Within HSE06 hybrid DFT, Na3Ba3AsSb2 (space group P-62m) is found to have a formation energy from the elements of -1.0 eV per atom.

the (010) Co2Ni3Pd surface (space group C2/m) (11.4-Å-thick slab) was studied in HSE06 hybrid DFT, where its density of states within about 0.2 eV of the Fermi energy equals 0.256 states/eV per atom, its degree of spin polarisation around EF equals -21.34 % and its largest on-site spin moment equals 2.495 μ_B.

the (11-20) AsO6SbSr surface (space group P312) (5.1-Å-thick slab) was studied in DFT (PBEsol), where its VBM depth below vacuum equals 6.4 eV.

Within DFT (PBEsol), the point defect V_Te (q = 0) (site 1 of 3) in Pb6S2SeTe3 (space group C2) (36 atoms per supercell, pure elements as reference) is found to have a formation energy of 2.0 eV.

C2Hf4Si (space group Cmcm) was studied in HSE06 hybrid DFT, where its formation energy from the elements equals -0.9 eV per atom.

Within r2SCAN+rVV10, the point defect Sn_i (q = 0) in ordered Sn0.5Ge0.5O (space group P4/nmm) (32 atoms per supercell, pure elements as reference) is found to have a formation energy of 4.9 eV.

Within SCAN+rVV10, the (11-20) Co2Cu3Ni surface (space group P3m1) (7.4-Å-thick slab) is found to have a density of states within about 0.2 eV of the Fermi energy of 0.540 states/eV per atom, a degree of spin polarisation around EF of -40.83 % and a largest on-site spin moment of 2.057 μ_B.

Within HSE06 hybrid DFT, a neutral N vacancy in Ca3GeN3 (space group R-3) (28-atom cell, from the pure elements) is found to have a formation energy of 1.8 eV.

Within DFT (PBEsol), Mg2Nb2O7 (space group C2/m) is found to have a harmonic average of the effective mass of holes over crystal directions of 1.539 m_0, a Voigt–Reuss–Hill shear modulus of 33.16 GPa, a Hill-averaged Young's modulus of 90.19 GPa, a νH of 0.360 and an aggregate compressional wave velocity VP of 6.248 km/s.

the (100) Ag4Cl5Na surface (space group I4/mmm) (7.7-Å-thick slab) was studied in HSE06 hybrid DFT, where its electron affinity χ equals 3.6 eV.

Within HSE06 hybrid DFT, the (100) O6Ru2Zn surface (space group P42/mnm) (9.1-Å-thick slab) (remark: doubtful: it includes the strain energy of another functional's geometry) is found to have a surface energy per unit area of 0.8 J/m2.

Within rVV10+U, plutonium triiodide (space group Cmcm) is found to have a net magnetic moment μ of 1.2 μ_B/atom.

Within r2SCAN meta-GGA, AlBaCu2 (space group P63/mmc) is found to have an a-axis length of 4.307 Å, a c-axis lattice parameter of 11.43 Å, a mass per unit volume of 5.269 g cm⁻³, a mean NN distance of 2.669 Å and a shortest interatomic distance of 2.505 Å.

Within DFT (PBEsol), the point defect Ag_Nb (6-fold site) in hexagonal perovskite Ba5Nb4O15 (on 1 of 4 sublattice sites) is found to have a computed max. energy gap near EF of 2.492 eV and a computed energy gap between occupied and unoccupied states of 0.637 eV. Experimentally, undoped Ba5Nb4O15 (layered perovskite, P-3m1) has a band gap of 3.85 eV.

Within SevenNet-l3i5+D3(BJ) (machine-learned potential), Ca4Ag4Te4I3Cl (space group Cm) is found to have a formation energy from the elements of -1.2 eV per atom.

the (010) CuMg2Y2 surface (space group Ibam) (13.5-Å-thick slab) was studied in DFT (PBEsol), where its density of states within about 0.2 eV of the Fermi energy equals 0.976 states/eV per atom.